Computed values

1. SnGe4C7 (space group P3m1): HSE volume 11 Å³/atom